{"compound": "Zr4C3P", "space_group": "R-3m", "method": "DFT-PBEsol", "density of states within about 0.2 eV of the Fermi energy [states/eV per atom]": 0.172, "G_VRH [GPa]": 145.9, "VRH Young's modulus [GPa]": 354.2, "elastic tensor component C11 [GPa]": 389.3, "elastic tensor component C12 [GPa]": 107.1, "elastic tensor component C13 [GPa]": 123.9}
{"compound": "NiSn8", "space_group": "P-62m", "method": "vdW-DF2", "density of states within about 0.2 eV of the Fermi energy [states/eV per atom]": 0.559}